crystal	case	method	remark	EB(Hf 4f7/2) − EB(Hf 4f7/2 of Hf bonded to 4 Cl in gas-phase HfCl4) [eV]
bare Si(100) in the p(2×2) buckled-dimer reconstruction	Hf atom (bonded to 4 Cl, and to 2 Si of the surface) of intact adsorbed HfCl4, at a coverage of 0.85/nm²	PBEsol ΔSCF on r²SCAN+rVV10 geometries	not checked against measurements; at best metastable, as a reacted form is lower; less sure, as electrons probably drifted into a level that the hole pulls down; less sure for a transition metal in a compound	-2.10